DFT results

With r²SCAN, we obtain for HfTi6Mn2 (space group C2/m) (face: (2 0 3)) a surface energy of the lowest termination of (203) of 2.22 J/m².